First-principles data

Calculations on the aqueous cleavage of the Ge-Si bond of Ge(SiH3)(OH)2-SiH3 (a cluster model of SiGe) by HF (4 further explicit waters, etchant at 1 mol/L, an alternative to the lowest path found, associative path) with ωB97M-V/SMD//B3LYP-D4 (remark: this method missed its lab check; ωB97M-V's barriers for Ge and SiGe are far above those from measured etch rates) yield a Gibbs energy barrier at 25 °C (largest rise from the reactants or any minimum reached first) of 149.3 kJ/mol.
With binary-encounter-Bethe (BEB) theory on G0W0 levels//ωB97X-D3(BJ), we obtain for gaseous ZrCp(NH2) (name: amido(cyclopentadienyl)zirconium) (remark: not checked against measurements) a total electron-impact ionization cross section at 8 eV of 1.10 Å², a total electron-impact ionization cross section at 10 eV of 2.45 Å², a total electron-impact ionization cross section at 12 eV of 4.15 Å², a total electron-impact ionization cross section at 15 eV of 6.88 Å², a total electron-impact ionization cross section at 20 eV of 11.3 Å² and a total electron-impact ionization cross section at 30 eV of 17.1 Å².
Calculations on B on Si's site next to Te on Si's site in diamond cubic Si [Fd-3m] (charge 0, spin 1/2, about Cs symmetry, nucleus: Si with 3 Si at 2.34 Å and 1 Te at 2.64 Å, 4.21 Å from the atom with the most spin) with r2SCAN on HSE06 geometries (remark: the cell is far too small for this state; sensitive to the k-mesh) yield a net spin on the atom (in its Voronoi cell) of 0.070 electrons.
With HSE06 on r2SCAN geometries, we obtain for an O atom (bonded to 3 In; 2.83 Å from the defect) at an O vacancy with one H 2.7 Å away (charge -1; as H on metal; the missing O was bonded to 2 In and 1 Ga; the metals nearest to the vacant site are In at 1.5 Å, Ga at 1.7 Å, In at 2.9 Å, Zn at 3.2 Å and In at 3.3 Å) in amorphous oxide with a metal composition of In:Ga:Zn = 3:1:1 (remark: such values missed their lab check; a learned potential made the glass; metals trap two of the electrons, and in HSE06 such forms are almost never as stable as charge +1; includes a lasting rearrangement of the glass) a quadrupole coupling C_Q of ¹⁷O of 3.67 MHz.
Calculations on a Ga atom (bonded to 5 O at 1.88 to 1.97 Å) in non-crystalline Ga2O3 (sample 5, generated by quenching, no defect introduced) with r²SCAN (remark: such values missed their lab check; a learned potential made the glass) yield a quadrupole coupling C_Q of ⁷¹Ga of 14.3 MHz and a field-gradient asymmetry η of 0.75.
With TASK, we obtain for a near-interface As vacancy at Al2O3 on As-terminated In0.5Ga0.5As(001) (9.7 Å deep in In0.5Ga0.5As, measured from interface 1 (upper As-terminated (001) face of In0.5Ga0.5As against Al2O3), 2 Ga + 2 In neighbours) (remark: one site in one model; not converged with the cell's size; the same calculation in HSE06 missed its lab check) an effective correlation energy U (charge 0) of 0.03 eV and an effective correlation energy U (charge -1) of 0.43 eV.
Calculations on a Ge_{Al}-Mg_{Al} pair in alpha-aluminium oxide [R-3c] (charge +1, spin 1/2, about C1 symmetry, nucleus: Mg with 6 O at 1.93 to 2.11 Å, part of the defect, 2.01 Å from the atom with the most spin) with r2SCAN on HSE06 geometries (remark: HSE06, which gave the structure, may spread the hole too far; the sign means little, as η is near 1) yield a quadrupole coupling eQVzz/h of ²⁵Mg of -6.00 MHz.
Calculations on a C atom (in C4H11NSi; bonded to 2 H, N and C) of reacted SiH3(NEt2) (split into C4H11NSi (on Mo) and 2 × H (on Mo)) on bare Mo(110) surface (θ = 0.89 nm⁻²) with r2SCAN on r2SCAN+rVV10 geometries (remark: other products may be lower) yield a Bader charge of C (ground state) of 0.33 e, a Bader charge of C (with the core hole, counting its charge) of -0.76 e and an adsorbate's gain of Bader electrons with the core hole (which overstates the charge transfer) of 0.59.
Calculations on a vertical stack of monolayer ZrS2 (top) and polar monolayer CuGaP2Se6 (bottom) (√3×√3/1×1 supercell, twist angle 30°, polar layer strained to match, its polarization pointing away from ZrS2, which is on its Cu-free side) with optB86b-vdW (remark: not checked against measurements) yield a valence band offset (ZrS2's edge minus the polar layer's) of -0.652 eV, a valence band edge of ZrS2 relative to the vacuum below the polar layer of -6.134 eV, a conduction band offset (ZrS2's edge minus the polar layer's) of -0.385 eV and a conduction band edge of ZrS2 relative to the vacuum below the polar layer of -5.011 eV.
Calculations on the aqueous cleavage of the Ga-Sb bond of GaCl2(H2O)-SbH2 (a cluster model of GaSb) by H3PO4 (3 further explicit waters, etchant at 1 mol/L, a path on which the metal first binds the new group) with PBE0-D3(BJ)/SMD//B3LYP-D4 (remark: this method missed its lab check; the metal has fewer neighbors than in many solids, so may react far more easily than its film; the metal may hold too few waters; ωB97M-V's barriers on metals are below measured ones) yield a Gibbs energy barrier at 25 °C (largest rise from the reactants or any minimum reached first) of 82.9 kJ/mol and a log10 of the Eyring rate per bond in s⁻¹ (25 °C, 1 mol/L of etchant) of -1.7.
Calculations on a Zn atom (neighbours O at 1.93, 1.98, 2.02 and 2.11 Å; nearest metal Ga at 2.75 Å; 2.3 Å from the defect) at interstitial H (charge +1; as a hydroxyl; nearest metals Zn at 2.3 Å, Zn at 2.6 Å, In at 2.7 Å, Ga at 2.7 Å and Zn at 2.7 Å) in InGaZnO4 (amorphous, quench rate = 270 K/ps) with LAK ΔSCF on r2SCAN geometries (remark: not checked against measurements; a learned potential made the glass; without the cell's charged background, about 0.2 eV higher per unit of positive charge) yield a core-level Zn 2p binding-energy shift (relative to its element's mean in the defect-free film) of 0.49 eV.
With r2SCAN+rVV10, we obtain for a short-circuited TiB2(0001)/Hf0.5Zr0.5O2(001)/TiB2(0001) capacitor with a polar Pca2_1 film and Ti-terminated electrodes (8 cation planes thick, ordered alloy, AlB2-type TiB2 strained to fit the film, abrupt single-domain model, polarization counted from cubic fluorite, polarized from bottom to top, with one O moved from the film's outermost layer into the electrode at the top interface, one per 79 Å², neutral cell, planes counted from the interface that the polarization points away from) (remark: not checked against measurements) a density of states at the Fermi level in cation plane 7 of 0.19 per eV per cation and a density of states at the Fermi level in cation plane 8 of 0.27 per eV per cation.
Calculations on gaseous Rh(hfac)(cod) (name: (1,5-cyclooctadiene)(hexafluoroacetylacetonato)rhodium) with binary-encounter-Bethe (BEB) theory on G0W0 levels//ωB97X-D3(BJ) (remark: not checked against measurements) yield an electron-impact ionization rate coefficient (Maxwellian electrons, kT = 2 eV) of 1.3e-15 m³/s, an electron-impact ionization rate coefficient (Maxwellian electrons, kT = 3 eV) of 9.1e-15 m³/s, an electron-impact ionization rate coefficient (Maxwellian electrons, kT = 5 eV) of 5.6e-14 m³/s and an electron-impact ionization rate coefficient (Maxwellian electrons, kT = 10 eV) of 2.9e-13 m³/s.
Calculations on an H atom (neighbours Ga at 1.62 Å (which has 4 O), Zn at 1.93 Å (4 O); nearest O at 2.43 and 2.44 Å) at an O vacancy holding two H (charge 0; as two H on metals; the missing O was bonded to 2 Ga and 2 Zn; nearest metals Ga at 2.2 Å, Ga at 2.4 Å, Zn at 2.5 Å, Zn at 2.6 Å and Ga at 3.6 Å) in amorphous GaZnO_x (Ga/Zn = 2/1) with LAK on r2SCAN geometries (remark: such values missed their lab check, which had only other elements; a learned potential made the glass) yield a quadrupole coupling C_Q of ²H of 0.069 MHz and a field-gradient asymmetry η of 0.24.
Calculations on an O atom (bonded to 1 In, 1 Ga and 1 Zn; 3.99 Å from the defect) at an O vacancy holding two H (charge +2; as one H on metal and a hydroxyl; the missing O was bonded to 3 In and 1 Zn; nearest metals In at 2.0 Å, Zn at 2.3 Å, In at 2.4 Å, In at 2.8 Å and Zn at 2.8 Å) in amorphous oxide with a metal composition of In:Ga:Zn = 2:1:3 with r²SCAN (remark: not checked against measurements; a learned potential made the glass; without the cell's charged background, about 0.2 eV higher per unit of positive charge; with the core hole its sign may differ) yield an initial-state O 1s binding-energy shift (relative to its element's mean in the defect-free film) of 0.06 eV and an initial-state O 1s binding-energy shift (relative to the same atom without the defect) of 0.07 eV.
Calculations on an extra C atom in amorphous Ta75Si25 (mean over cells, at the highest saddle of the easiest endless path) with r²SCAN (remark: a learned potential made the glass) yield a distance from C to the nearest host atom of 2.00 Å and a coordination number of C of 5.